| Compound | Symmetry | System | Theory | Remark | Result |
|---|---|---|---|---|---|
| Pd | Fm-3m | interstitial F, most stable site, F next to 4 Pd, F taken from HF with release of H2 | RPBE on rescaled r²SCAN geometries | not checked against measurements; run without spin, though r2SCAN would give the crystal moments | energy of solution ΔE_sol (ZPE not included) 4.05 eV; E_sol incl. r2SCAN ZPE 4.00 eV |
| diniobium nitride | No. 162 | Nb-site Sb (Sb_Nb) | DFT (r2SCAN) | not checked against measurements | heat of solution of antimony (references: bulk Sb and bulk Nb) 3.90 eV |
| Nb4N3 | No. 139 | F at a vacancy trap on the N sublattice, most stable of the inequivalent N sites, F next to 6 Nb, N vacancy formation counted, F source HF → H2, removed N referenced to pure N | r²SCAN+rVV10 on rescaled r²SCAN geometries | not checked against measurements | energy of solution ΔE_sol (ZPE not included) 3.28 eV; E_sol incl. r2SCAN ZPE 3.22 eV |
| titanium trialuminide | No. 139 | Ti-site Sc (Sc_Ti) | optB86b-vdW on r²SCAN geometries | not checked against measurements | heat of solution of scandium (references: bulk Sc and bulk Ti) 0.23 eV |